With transition-state theory on rev-vdW-DF2//r2SCAN+rVV10, we obtain for H2 adsorbed on a full inhibitor layer of 1,2,4-triazole (bound by triazole + OH* → C2H2N3* + H2O; 3.4 per nm²) on amorphous SiO$_{2}$ with 4.1×10¹⁴ OH/cm² (surface cell area 1.45 nm², p = 10 Pa) (remark: r2SCAN+rVV10 missed its lab check on layers' densities and losses; one patch of a glass that a learned potential made; the slab has a lower form) a log10 of the equilibrium fractional coverage by the intact molecule, ignoring reactions (250 °C) of -7.7.